Calculated properties

Formula & Case & Method & Remark & ⁶⁷Zn NMR quadrupolar coupling parameter C_Q [MHz] \\
\hline
amorphous InGaZnO4 & Zn atom (bonded to 4 O at 1.87 to 2.15 Å), defect-free, quenched sample 1 & HSE06 on r2SCAN geometries & such values missed their lab check; a learned potential made the glass & 33.4 \\